{"formula": "Ti2TaNi2Al5 (100) surface", "sg": "P4/mbm, #127", "case": "17.2 Å thick", "xc": "HSE12s", "calculated band gap [eV]": 0.00}
{"formula": "BaLa2Zn3", "sg": "P4/mmm, #123", "xc": "AM05", "calculated band gap [eV]": 0.00}